First-principles data

With r2SCAN meta-GGA, we obtain for Y2SbS (space group Pnma) a formation energy of -1.82 eV per atom.

With r2SCAN+rVV10, we obtain for monoclinic ordered Bi2Te0.5S2.5 (space group C2/m) a formation energy of -0.29 eV per atom.

Calculations on tetragonal Ac5GeTe4 (space group I4/m) with r2SCAN+rVV10 yield a formation energy of -1.68 eV per atom.

Calculations on monoclinic Al16BAs15S48 (space group Cm) with optB86b-vdW yield a formation energy of -0.63 eV per atom.

Calculations on monoclinic ZnCu2SiTeSe3 (space group Cm) with r2SCAN meta-GGA yield a formation energy of -0.41 eV per atom.

Calculations on trigonal BaMg2P2O8 (space group P-3) with r2SCAN0 yield a formation energy of -3.01 eV per atom.

Calculations on Mg3CuAu4 (space group P4/mmm) with r2SCAN meta-GGA yield a formation energy of -0.47 eV per atom.

Calculations on Mg6GaSn2 (space group Immm) with r2SCAN meta-GGA yield a formation energy of -0.20 eV per atom.